Computed values

CdSn₄Te₅ [I4/mmm, #139] | r²SCAN | average DOS within approximately ±0.2 eV of the Fermi level 0.092 states/eV per atom
Mn₂Fe [C2/m, #12], (100) surface, 4.3 Å thick film | HSE06 | average DOS within approximately ±0.2 eV of the Fermi level 0.719 states/eV per atom